## clean RuAl(110) slab, surface Al atom (bonded to 6 Ru and 2 Al, and to O of the adsorbate; level with the adsorbate-free surface's top heavy atom; one of 3 alike) beside reacted O3 (split into 3 × O (on Al and Ru)), areal coverage of 1.00 per square nanometer
RPBE ΔSCF on r²SCAN+rVV10 geometries results
remark: its lab check passed, but had no case like this; other products may be lower
ΔBE(Al 2p3/2) vs. the substrate peak: 0.30 eV

## a-SiO₂ with 4.1 Si-CH₃ groups/nm², etch step (*O)3Si(CH3) + HF(g) → (*O)2SiF(CH3) + *OH (HF breaking the Si-O back bond), four-coordinate Si site, Si-O = 1.62/1.64/1.67 Å and Si-C = 1.85 Å in the initial state, 1.62 Å bond dissociates, 1.45 nm² periodic cell
HSE06-D3(BJ)//r²SCAN+rVV10 with a ωB97M-V cluster correction results
remark: not checked against measurements; may include the release of crowding strain; one patch of a glass that a learned potential made; one site of one small amorphous model
reaction energy from separated reactants to product: -0.11 eV

## Ru (0001), bare, tricarbonyl(2,3-dimethylbutadiene)ruthenium adsorbed on a full inhibitor layer of bis(dimethylamino)dimethylsilane (bound by SiMe2(NMe2)2 → SiC6H17N2* + ½ H2; 1.9 per nm²), slab cell with a surface area of 1.57 nm²
r²SCAN+rVV10 results
remark: not checked against measurements
non-dissociative adsorption energy (negative if bound): -0.55 eV

## gadolinium-doped Hf₀.₅Zr₀.₅O₂ in the polar Pca2_1 phase, Gd on 12.5% of cation sites with compensating V_O on 3.12% of O sites, no applied stress, one quasirandom Hf₁₄Zr₁₄Gd₄O₆₂ supercell, lowest-energy route found for polarity inversion of 32 f.u., path unconstrained
r²SCAN results
remark: not checked against measurements
transition-state energy for polarization switching, relative to the initial polar state: 65.4 meV per formula unit